DFT results

Within MACE-MPA-0 (machine-learned potential), a P substitutional on Te (PTe) (next to 1 Cd and 3 Zn) in CdZn5S3Te3 in P3m1 (1 in 9) is found to have a substitution energy E_sub of 0.31 eV.
A (110) slab of antifluorite Na2Se (4.8 Å film) was studied in MS2, where its VBM depth below vacuum equals 4.50 eV.
Within optB88-vdW, TeSe in P4/mmm is found to have a volume of 28.8 A^3/atom.
A (111)-oriented film of Be2B (about 11 Å thick) was studied in PBEsol, where its electronic density of states near the Fermi level (within about 0.2 eV) equals 0.318 states/eV per atom.
A (110) slab of Cs2Pt3S2Se2 in Fmm2 (5.6 Å film) was studied in PBE, where its electron affinity equals 3.06 eV.
A (001) slab of fcc Pt (15.6 Å film) was studied in PBEsol (remark: doubtful), where its electronic density of states near the Fermi level (within about 0.2 eV) equals 1.832 states/eV per atom.
Within PBE, a (110) slab of Mn2GaAl in Pmmm (10.9 Å film) is found to have a magnetic moment per atom of 1.30 Bohr magnetons per atom.
Within HSEsol, GeAsSe in Pnna is found to have a theoretical bandgap energy of 1.93 eV.